Calculated properties

AsH3 adsorbate on non-crystalline SiO2 with an areal density of 4.1 OH groups per nm², intact molecule, surface coverage 0.69 nm^-2 by HSE06-D3//r2SCAN+rVV10 (remark: the same calculation in r2SCAN+rVV10 missed its lab check; one small patch, and a learned potential made the glass; the surface is metastable, as it has a lower form) -> energy of adsorption, negative when adsorption is favorable -0.54 eV